Calculated properties

* Sc7Ge2Te2 (Imm2), +1.5% uniaxial strain along [001]: r2SCAN-L density of states within about 0.4 eV of the Fermi level 0.958 states/eV per atom
* ordered HfS0.4Se1.2Te0.4 (P3m1), +2.4% (0001) biaxial strain, out-of-plane dimension fixed: rev-vdW-DF2 density of states within about 0.4 eV of the Fermi level 0.224 states/eV per atom, energy relative to the unstrained cell 10.83 meV/atom, mean in-plane stress, positive in tension 2.878 GPa
* Ga5B3N7P (P3m1): rev-vdW-DF2 density of states within about 0.4 eV of the Fermi level 0.110 states/eV per atom
* ordered PtSe1.8Te0.2 (Cm), -1.2% uniaxial strain parallel to [001]: rev-vdW-DF2 density of states within about 0.4 eV of the Fermi level 0.322 states/eV per atom, energy relative to the unstrained cell 0.694 meV/atom, uniaxial stress, positive in tension -0.860 GPa
* MoZrSeTe3 (P3m1), [11-20]–[0001] shear strain: +0.75%: DFT (r2SCAN) density of states within about 0.4 eV of the Fermi level 0.269 states/eV per atom
* TiMo3SSe7 (Cm), at 2 GPa: r2SCAN+D3(BJ) density of states within about 0.4 eV of the Fermi level 0.304 states/eV per atom
* CoAl6 (R-3m), AFM, alternating (11-20) planes: DFT-PBEsol density of states within about 0.4 eV of the Fermi level 0.509 states/eV per atom, largest spin moment on one atom 0.000 μB
* Ca2PtRhSi2 (P21/m), +0.75% biaxial strain in the (001) plane: DFT-PBEsol density of states within about 0.4 eV of the Fermi level 0.526 states/eV per atom, energy relative to the unstrained cell 0.732 meV/atom, mean in-plane stress, positive in tension 0.910 GPa
* Pt3AuPd2Cu6 (I4mm), +3% (100) biaxial strain, out-of-plane dimension fixed: SG4 (remark: doubtful: the average over energy may be far from the value at the Fermi level itself, and can even change the other way) density of states within about 0.4 eV of the Fermi level 0.885 states/eV per atom
* Y3P2Bi (P-3m1), at 4 GPa: WC density of states within about 0.4 eV of the Fermi level 0.258 states/eV per atom
* Hf3Ru4Ge4 (Immm): vdW-DF3-opt1 density of states within about 0.4 eV of the Fermi level 0.655 states/eV per atom
* ordered Hf0.5Zr0.5V3Ge2 (Amm2), +2.4% equibiaxial strain in (001): DFT (r2SCAN) (remark: doubtful: the average over energy may be far from the value at the Fermi level itself, and can even change the other way) density of states within about 0.4 eV of the Fermi level 0.536 states/eV per atom
* Fe3Ir3Co8 (Cmmm), +3% uniaxial strain parallel to [010]: DFT (r2SCAN) density of states within about 0.4 eV of the Fermi level 0.716 states/eV per atom, spin polarisation near the Fermi level -46.23 %, largest spin moment on one atom 3.141 μB, energy relative to the unstrained cell 5.163 meV/atom, uniaxial stress, positive in tension 4.697 GPa
* ScHf2Fe9 (R-3m): DFT-PBEsol density of states within about 0.4 eV of the Fermi level 1.054 states/eV per atom, spin polarisation near the Fermi level -6.88 %, largest spin moment on one atom 1.795 μB
* Ca4Au2O (P21/m): MS-B86bl density of states within about 0.4 eV of the Fermi level 0.433 states/eV per atom
* NbMoSeTe3 (P-6m2), -1.5% uniaxial strain parallel to [1-100]: rev-vdW-DF2 density of states within about 0.4 eV of the Fermi level 0.559 states/eV per atom, energy relative to the unstrained cell 1.765 meV/atom, uniaxial stress, positive in tension -1.377 GPa
* BaOsGeO6 (P-31m): TM density of states within about 0.4 eV of the Fermi level 0.809 states/eV per atom
* WTiSn2Te8 (C2/m): hybrid DFT (HSE06) density of states within about 0.4 eV of the Fermi level 0.450 states/eV per atom
* vanadium(IV) selenide (P-3m1), FM state: MS-PBEl density of states within about 0.4 eV of the Fermi level 0.543 states/eV per atom, spin polarisation near the Fermi level 52.17 %, largest spin moment on one atom 1.214 μB
* Nb3WSi2C6 (P3m1): MN15-L density of states within about 0.4 eV of the Fermi level 0.419 states/eV per atom
* IrRuRh4Ni2Al8 (Imm2): SCAN density of states within about 0.4 eV of the Fermi level 0.359 states/eV per atom
* Au4In3Sn3Sb2 (R3m): DFT (r2SCAN) density of states within about 0.4 eV of the Fermi level 0.409 states/eV per atom
* ordered Hf0.75Zr0.25Fe (I4/mmm), I4/mmm-ordered, unlike-pair fraction 50%: r2SCAN-L density of states within about 0.4 eV of the Fermi level 0.533 states/eV per atom
* WMo2O8 (P-3m1): rev-vdW-DF2 density of states within about 0.4 eV of the Fermi level 0.285 states/eV per atom